Cs₂NiRh₂S₄, (110) film, ca. 8 Å thick, in the ordered crystal's own setting / BEEF-vdW / electronic density of states near the Fermi level (within about 0.2 eV): 0.798 states/eV per atom / spin polarization near EF: 9.12 % / largest atomic spin magnetic moment: 0.515 Bohr magnetons